ωB97X-D3(BJ) predicts that the product complex of the gas-phase ligand exchange Ta(CH3O)5 + Si2H6 → TaH(CH3O)4 + CH3OSiH2SiH3 (singlet) has a Ta-O distance (bond that the reaction breaks) of 2.28 Å, a Ta-O Mayer bond order (bond that the reaction breaks) of 0.27, a Si-H distance (bond that the reaction breaks) of 2.33 Å, a Si-H Mayer bond order (bond that the reaction breaks) of 0.10, a Ta-H distance (bond that the reaction forms) of 1.84 Å and a Ta-H Mayer bond order (bond that the reaction forms) of 0.82.